SCAN gives rhombohedral AgGaSTe (R3m, #160) an electronic density of states near the Fermi level (within about 0.2 eV) of 0.334 states/eV per atom and a mean Fermi velocity ⟨v_F⟩ of 6.402 10⁵ m/s.

LDA predicts that rhombohedral ordered In0.5Ga0.5Sb (R-3m, #166) has an electronic density of states near the Fermi level (within about 0.2 eV) of 0.595 states/eV per atom and a mean Fermi velocity ⟨v_F⟩ of 8.960 10⁵ m/s.

PBEsol gives trigonal Ta2TiC3 (P-3m1, #164) (+3% uniaxial strain along [0001], other dimensions held) an electronic density of states near the Fermi level (within about 0.2 eV) of 0.323 states/eV per atom, an E_strained − E_unstrained of 15.98 meV/atom and a uniaxial normal stress (compression negative) of 15.54 GPa.

PBE gives orthorhombic TaTiN2 (Imm2, #44) (+3% biaxial strain in the (010) plane, other dimensions held) an electronic density of states near the Fermi level (within about 0.2 eV) of 0.739 states/eV per atom, a mean Fermi velocity ⟨v_F⟩ of 2.258 10⁵ m/s, an E_strained − E_unstrained of 38.02 meV/atom and a mean biaxial stress (tension positive) of 18.94 GPa.

PBE predicts that orthorhombic NiPdSi2 (Pmn21, #31) (on the lattice of PtPdSi2) has an electronic density of states near the Fermi level (within about 0.2 eV) of 0.337 states/eV per atom.

LDA gives C15 HfMo2 an electronic density of states near the Fermi level (within about 0.2 eV) of 0.511 states/eV per atom.

optB88-vdW gives Hg3PAs (P-6m2) (on the lattice of Cd3PAs) an electronic density of states near the Fermi level (within about 0.2 eV) of 0.288 states/eV per atom.

rSCAN predicts that hcp Zn has an electronic density of states near the Fermi level (within about 0.2 eV) of 0.182 states/eV per atom.

PBEsol predicts that HfCrN2 (P-3m1) has an electronic density of states near the Fermi level (within about 0.2 eV) of 0.353 states/eV per atom, a mean Fermi velocity ⟨v_F⟩ of 3.368 10⁵ m/s, a spin polarization P close to the Fermi level of 29.46 % and a largest atomic spin magnetic moment of 2.145 μB.

LDA gives Co3Pd3Sb2 (P4mm) an electronic density of states near the Fermi level (within about 0.2 eV) of 0.732 states/eV per atom, a spin polarization P close to the Fermi level of -33.69 % and a largest atomic spin magnetic moment of 0.832 μB.

MS2 predicts that orthorhombic RuIrO4 (Cmmm, #65) (-2.4% biaxial strain in the (010) plane) has an electronic density of states near the Fermi level (within about 0.2 eV) of 0.414 states/eV per atom.

PBE predicts that an isolated sheet of TiVSe2Te2 (+1% biaxial strain in its plane) has an electronic density of states near the Fermi level (within about 0.2 eV) of 0.515 states/eV per atom, a spin polarization P close to the Fermi level of 49.99 % and a largest atomic spin magnetic moment of 1.203 μB.